formula & symmetry & method & remark & ΔH$_{mix}$ relative to Cu$_{2}$ZnSnS$_{4}$ (Pmc21) and Ag$_{2}$ZnSnS$_{4}$ (Pmc21) [meV per atom] \\
\hline
Cu3AgZn2Sn2S8 & P1 & revM06 & doubtful: it includes the strain energy of another functional's geometry & 5.433 \\